Computed values

Within r2SCAN, NbBO4 in I41/a is found to have a density of 5.68 g/cm³ and a cohesive energy of 6.60 eV/atom. Measurements on NbBO4 (zircon type, I41/amd) find a density of 5.27 g/cm³ (X-ray density).
Within r2SCAN, monoclinic LiB3O5 in P2_1 is found to have a shear modulus of 136 GPa and a Young's modulus of 321 GPa.
monoclinic MgNiAl5 in P2/m was studied in r2SCAN, where its volume equals 16 Å³/atom.
monoclinic La4Co5Ru in C2/m was studied in PBEsol, where its volume equals 19 Å³/atom.